Calculated properties

LiNdS2 (space group #6), gap: HSE06, wavelength: 589, thickness: 500
functional: PBE with independent particles and HSE06's gap, where absorption reaches 1 per μm
remark: by direct transitions alone, 1.63 eV above the indirect gap
absorption onset (α = 1 μm⁻¹): 2.46 eV

BeNbBr6 (space group P1)
functional: r²SCAN+rVV10
magnetic moment: 0.00 μB/atom

SrBCCl (space group #64)
functional: DFT-r2SCAN
density: 3.73 g/cc
E_hull (compound itself excluded from the hull): 2 meV/atom
E_coh: 5.53 eV atom⁻¹

Co3Al3Cr2O12 (space group #148)
functional: r²SCAN+U
shear elastic modulus: 146.5 GPa
E-modulus: 365 GPa